Calculated properties

1. Ag8Se (Cmmm, No. 65): r2SCAN+rVV10 volume 18.3 Å³/atom
2. Hf2Ta2Al3 (P6/mmm, No. 191): r²SCAN volume 17.7 Å³/atom
3. Nb2Rh5 (Cmmm): r²SCAN volume 14.7 Å³/atom
4. Zr3TiO8 (I-42m): HSE06 volume 11.0 Å³/atom